First-principles data

LAK on r2SCAN geometries run on Ga-Zn-O in the amorphous phase (Ga:Zn at. ratio 2:1), Ga atom (bonded to 4 O at 1.83 to 1.88 Å), quenched structure 7, no defects (remark: such values missed their lab check; a learned potential made the glass) finished: ⁷¹Ga quadrupole coupling constant (C_Q) = 11.2 MHz
LAK on r2SCAN geometries run on am-Ga2O3, Ga atom (bonded to 5 O; 3.10 Å from the defect) at interstitial H (charge -1; as H on metal; nearest metals Ga at 1.5 Å, Ga at 2.4 Å, Ga at 3.1 Å, Ga at 3.2 Å and Ga at 3.3 Å) (remark: such values missed their lab check; a learned potential made the glass; usually not the lowest form at this charge) finished: ⁷¹Ga quadrupole coupling constant (C_Q) = 11.6 MHz
DFT (r2SCAN) run on a-InGaZnO (In:Ga:Zn = 1:4:1), Ga atom (bonded to 5 O; 3.34 Å from the defect) at an O vacancy (charge 0; the missing O was bonded to 1 In and 2 Ga; nearest metals Ga at 1.8 Å, In at 1.8 Å, Ga at 2.6 Å, Ga at 3.3 Å and Ga at 3.3 Å) (remark: such values missed their lab check; a learned potential made the glass) finished: ⁷¹Ga quadrupole coupling constant (C_Q) = 4.0 MHz, asymmetry parameter of the nuclear quadrupole interaction = 0.70
DFT (r2SCAN) run on In-Ga-O in the amorphous phase (In:Ga at. ratio 1:5), Ga atom (bonded to 4 O; 3.67 Å from the defect) at an O vacancy with one H 3.0 Å away (charge -1; as H on metal; the missing O was bonded to 3 Ga; the metals nearest to the vacant site are Ga at 1.4 Å, Ga at 1.7 Å, Ga at 2.2 Å, Ga at 3.5 Å and Ga at 3.5 Å) (remark: such values missed their lab check; a learned potential made the glass; metals trap two of the electrons, and in HSE06 such forms are almost never as stable as charge +1; includes a lasting rearrangement of the glass) finished: ⁷¹Ga quadrupole coupling constant (C_Q) = -12.4 MHz, asymmetry parameter of the nuclear quadrupole interaction = 0.71
DFT (r2SCAN) run on Ga-Zn-O in the amorphous phase (Ga:Zn at. ratio 1:1), Ga atom (bonded to 4 O; 3.29 Å from the defect) at an O vacancy holding two H (charge 0; as two H on metals; the missing O was bonded to 2 Ga and 1 Zn; nearest metals Ga at 1.7 Å, Ga at 2.9 Å, Ga at 3.1 Å, Zn at 3.6 Å and Ga at 3.7 Å) (remark: such values missed their lab check; a learned potential made the glass; includes a lasting rearrangement of the glass) finished: ⁷¹Ga quadrupole coupling constant (C_Q) = 13.2 MHz, asymmetry parameter of the nuclear quadrupole interaction = 0.45
DFT (r2SCAN) run on Ga-Zn-O in the amorphous phase (Ga:Zn at. ratio 5:1), Ga atom (bonded to 4 O; 2.33 Å from the defect) at interstitial H (charge -1; as a hydroxyl; nearest metals Ga at 2.3 Å, Ga at 2.4 Å, Ga at 2.4 Å, Zn at 2.7 Å and Ga at 3.1 Å) (remark: such values missed their lab check; a learned potential made the glass; metals trap two of the electrons; includes a lasting rearrangement of the glass; the sign means little, as η is near 1) finished: ⁷¹Ga quadrupole coupling constant (C_Q) = -37.3 MHz, asymmetry parameter of the nuclear quadrupole interaction = 0.98
HSE06 on r2SCAN geometries run on a-InGaZnO (In:Ga:Zn = 2:3:1), Ga atom (bonded to 5 O; 3.98 Å from the defect) at an O vacancy (charge +2; the missing O was bonded to 1 In and 2 Ga; nearest metals Ga at 1.9 Å, Ga at 2.3 Å, In at 2.5 Å, In at 3.0 Å and Ga at 3.2 Å) (remark: such values missed their lab check; a learned potential made the glass) finished: ⁷¹Ga quadrupole coupling constant (C_Q) = 17.6 MHz
LAK on r2SCAN geometries run on In-Ga-O in the amorphous phase (In:Ga at. ratio 1:2), Ga atom (neighbours O at 1.82, 1.88, 1.91 and 1.92 Å; nearest metal Ga at 2.99 Å; 2.25 Å from the defect) at an O vacancy (charge +2; the missing O was bonded to 3 Ga; nearest metals Ga at 2.0 Å, Ga at 2.1 Å, Ga at 2.2 Å, In at 3.2 Å and Ga at 3.7 Å) (remark: such values missed their lab check; a learned potential made the glass; includes a lasting rearrangement of the glass) finished: ⁷¹Ga quadrupole coupling constant (C_Q) = 33.4 MHz, asymmetry parameter of the nuclear quadrupole interaction = 0.56
LAK on r2SCAN geometries run on a-InGaZnO (In:Ga:Zn = 1:2:1), Ga atom (bonded to 4 O at 1.83 to 1.86 Å), quenched structure 8, no defects (remark: such values missed their lab check; a learned potential made the glass) finished: ⁷¹Ga quadrupole coupling constant (C_Q) = 9.7 MHz
DFT (r2SCAN) run on In-Ga-O in the amorphous phase (In:Ga at. ratio 1:1), Ga atom (bonded to 4 O; 1.94 Å from the defect) at an O vacancy (charge +2; the missing O was bonded to 1 In and 2 Ga; nearest metals Ga at 1.9 Å, Ga at 2.1 Å, In at 2.4 Å, In at 3.4 Å and In at 3.6 Å) (remark: such values missed their lab check; a learned potential made the glass) finished: ⁷¹Ga quadrupole coupling constant (C_Q) = 16.1 MHz, asymmetry parameter of the nuclear quadrupole interaction = 0.69